First-principles data

Formula; Symmetry; Case; Theory; Remark; Result
gas-phase reaction AlH2(NEt2) → AlH2(NHEt) + C2H4; -; -; ωB97M-V//PBE0-D3(BJ); not checked against measurements; "enthalpy of reaction at 298 K 70.6 kJ/mol; reaction free energy at 298 K and 1 bar 20 kJ/mol; reaction free energy at 500 K and 1 bar -16 kJ/mol; reaction free energy at 700 K and 1 bar -51 kJ/mol"
formation of Mo(O)H2⁺ by gas-phase elimination of atomic O from the rearranged molecular ion MoO2H2⁺; -; -; ωB97M-V//ωB97X-D3(BJ); not checked against measurements; fragmentation energy at 0 K 6.15 eV
bond scission in SiHBr* yielding SiH* + Br* on hexagonal MoSi2(10-11) terminated by Si atoms; -; -; rev-vdW-DF2; this method missed its lab check; activation energy from the adsorbed reactant 0.33 eV
ionizing electron–Bi(SH)2 collision in the gas phase that yields the Bi(SH) cation, a neutral SH fragment and 2 free electrons; -; -; ωB97M-V//ωB97X-D3(BJ); not checked against measurements; thermochemical threshold at 0 K 9.76 eV
amorphous In-Ga-Zn-O (In:Ga:Zn = 2:2:1); -; "In atom (neighbours O at 2.09, 2.10 and 2.17 Å; H at 1.75 Å; nearest metal In at 3.42 Å; 1.75 Å from the defect) at interstitial H (charge -1; as H on metal; nearest metals In at 1.7 Å, In at 3.1 Å, In at 3.2 Å, Ga at 3.4 Å and Ga at 3.5 Å)"; r2SCAN; "such values missed their lab check, which had only other elements; a learned potential made the glass; usually not the lowest form at this charge; includes a lasting rearrangement of the glass"; "¹¹⁵In C_Q -331 MHz; η_Q 0.82"
formation of SiH3Br and SiH2Br(SiH3) from Br2 and SiH2(SiH3)2 in aqueous solution; -; pure water as a continuum only, non-dissociated solutes at 1 mol/L; r2SCAN-D4/SMD//B3LYP-D4; checked against only a few measurements; G(products) − G(reactants) at 25 °C -264.9 kJ/mol
wurtzite gallium mononitride; -; F interstitial, charge 0, spin 1/2, about Cs symmetry, nucleus: Ga with 4 N at 1.88 to 1.95 Å, 1.88 Å from the atom with the most spin; r2SCAN on HSE06 geometries; this charge is never the stable one; "C_Q(⁶⁹Ga) 17.9 MHz; local spin population from Voronoi analysis -0.005 electrons"
amorphous In-Ga-Zn-O (In:Ga:Zn = 10:1:1); -; O atom (bonded to 4 In at 2.12 to 2.52 Å), quenched, defect-free, sample ID 4; r2SCAN with semicore states; "such values missed their lab check; a learned potential made the glass"; ¹⁷O quadrupolar coupling constant C_Q 1.21 MHz
Ta(NH)F3* → Ta(HF)NF2* on the N-terminated ε-TaN(10-11) surface; -; -; rev-vdW-DF2; "a lower path, on which other bonds change too, may exist; the barrier may be too low, as DFT didn't follow the whole path; a much lower path may exist"; "N-H bond length in the transition state (breaking bond) 1.45 Å; forming F-H bond distance at the TS 1.11 Å; transition-state imaginary-mode wavenumber with immobile slab atoms, sign dropped 590 1/cm; net adsorbate charge at the transition state from Bader analysis -0.62 e; ΔE_ZPE‡ for the forward reaction -0.16 eV"
Ru(cyclo[CCHCHCHCHCH]) adsorbed on Al-terminated RuAl(100); -; -; r2SCAN+rVV10//rev-vdW-DF2; the same calculation in rev-vdW-DF2 missed its lab check; formation energy relative to Ru(s), CH4(g) and H2(g) 7.84 eV
the Σ21 (4-21)[11-2] symmetric tilt grain boundary in rock-salt TiN; -; -; PBEsol; not checked against measurements; interfacial energy of the grain boundary 2.569 J/m2
non-crystalline Ga-Zn oxide of metal composition Ga:Zn = 1:1; -; "O atom (bonded to 1 Ga and 2 Zn; 3.70 Å from the defect) at an O vacancy holding one H (charge -1; as H on metal; the missing O was bonded to 2 Ga and 2 Zn; nearest metals Ga at 1.5 Å, Ga at 1.6 Å, Zn at 1.9 Å, Zn at 2.4 Å and Zn at 2.9 Å)"; HSE06 on r2SCAN geometries; "such values missed their lab check; a learned potential made the glass; metals trap two of the electrons, and in HSE06 such forms are almost never as stable as charge +1"; ¹⁷O quadrupolar coupling constant C_Q 3.89 MHz
gas-phase dissociation 1-C4F8 → CF2CFCF2CF2 + F; -; parent molecule: octafluoro-1-butene; B2GP-PLYP-D3(BJ)//ωB97X-D3(BJ); not checked against measurements; energy required to break the bond at T = 0 K 5.23 eV
Te(SiH3)(g) dissociating to Te(g) and SiH3(g); -; -; r2SCAN-D4//ωB97X-D3(BJ); not checked against measurements; energy required to break the bond at T = 0 K 2.60 eV
elemental silicon; Fd-3m; ordered alloy with B substituting for 1 of 32 Si atoms, electrically neutral I-43m cell of Si31B, shear loading along [11-2] on (111), fully relaxed apart from the imposed shear; r2SCAN; -; "length of the most stretched Si–Si bond at 0% shear strain 2.371 Å; length of the most stretched Si–Si bond at 1.4% shear strain 2.372 Å; length of the most stretched Si–Si bond at 3.5% shear strain 2.376 Å; length of the most stretched Si–Si bond at 7% shear strain 2.384 Å; length of the most stretched Si–Si bond at 10.5% shear strain 2.393 Å; length of the most stretched Si–Si bond at 14% shear strain 2.405 Å"
non-crystalline Ga-Zn oxide of metal composition Ga:Zn = 1:5; -; "O atom (bonded to 1 Ga and 3 Zn; to 4 Zn without the defect; 2.51 Å from the defect) at an O vacancy holding one H (charge -1; as H on metal; the missing O was bonded to 4 Zn; nearest metals Zn at 1.8 Å, Zn at 1.8 Å, Zn at 2.2 Å, Zn at 2.7 Å and Zn at 3.3 Å)"; r2SCAN; "such values missed their lab check; a learned potential made the glass; metals trap two of the electrons, and in HSE06 such forms are almost never as stable as charge +1"; "¹⁷O quadrupolar coupling constant C_Q -2.44 MHz; η_Q 0.45"
an adlayer of SiCl on Si-terminated Mo3Si(110); -; 1.35 nm² cell; rev-vdW-DF2; "at best metastable in rev-vdW-DF2; lies above a mixture of thinner and denser layers in rev-vdW-DF2"; "work function at an adsorbate density of 10.3 nm⁻² 5.37 eV; q_Bader per adsorbate (average, 10.3 nm⁻²) -0.06 e; work function at an adsorbate density of 11.1 nm⁻² 5.61 eV; q_Bader per adsorbate (average, 11.1 nm⁻²) -0.04 e"
cobalt metal; P63/mmc; suspended (0001)-oriented film, 0.2 nm in thickness,, thickness of 1 atomic plane; PBEsol; -; DOS at E_F 1.85 states/(eV atom)
tetragonal (P42/nmc) HfO2 co-doped with 3.12 at.% Al and 3.12 at.% V (cation basis); -; zero stress, one Hf30AlVO64 special quasirandom structure (SQS); r2SCAN+rVV10; "not checked against measurements; the tetragonal cell is distorted, and is tetragonal only on average"; calculated bandgap energy (counting any defect levels) 2.5 eV
cobalt monoaluminide; Pm-3m; freestanding [111]-oriented nanowire, 0.64 nm in diameter,, wire stoichiometry Al7Co7, 14 atoms in the 1D unit cell, temperature 300 K, axial current flow; r2SCAN on rescaled PBEsol geometries; "not checked against measurements; very sensitive to the Fermi level"; "ballistic conductance 1.87 G₀; ballistic electrical conductance divided by cross-section area 0.449 ×10¹⁵ S/m²; Sharvin conductance per unit area relative to the bulk value 1.18; σ/σ_bulk (same constant τ) 1.15; majority-spin fraction of the ballistic conductance 100 %"
Al (111) surface, no adsorbates; -; etch step SF6(g) → 3 F (each on 1 Al) + SF3 (near the surface, with no covalent bond to it), where the SF3 is held as a cation (SF6 breaking its S-F bond), in-plane supercell area: 1.10 nm2; rev-vdW-DF2//r2SCAN+rVV10; "not checked against measurements; a structure isn't fully relaxed"; "E(TS) − E(adsorbed state) -0.01 eV; transition state energy with respect to the separated reactants -0.20 eV; E_b,rev 4.88 eV; overall barrier height, max(E_j − E_i) for state j after state i 0.00 eV"
metallic silver; Fm-3m; Mo replacing Ag at the peak of the γ-surface path for a 1/6[11-2] displacement on (111); RPBE on r2SCAN geometries; not checked against measurements; "ΔE_seg (site adjacent to the fault plane, nearest position, negative = segregation favored) 0.034 eV; E_seg at the most stable site near the fault, negative for binding 0.000 eV"
an isolated pair of neutral Sc and Au atoms; -; lowest electronic state found, head-on collision, by centre-of-mass energy; scalar-relativistic PBE0; not checked against measurements; "distance of closest approach r_0 at E = 1000 eV 0.637 Å; distance of closest approach r_0 at E = 3000 eV 0.4521 Å"
W(110) (clean surface); -; "surface W atom (bonded to 10 W, and to N of the adsorbate; 0.1 Å above the adsorbate-free surface's top heavy atom; one of 2 alike) beside intact adsorbed NO, 0.88 nm⁻² coverage"; RPBE ΔSCF on r2SCAN+rVV10 geometries; "its lab check passed, but had no case like this; at best metastable, as a reacted form is lower"; "BE(W 4f7/2) relative to the Fermi edge with single-line experimental calibration 31.24 eV; W 4f7/2 core-level shift with respect to the substrate line -0.15 eV"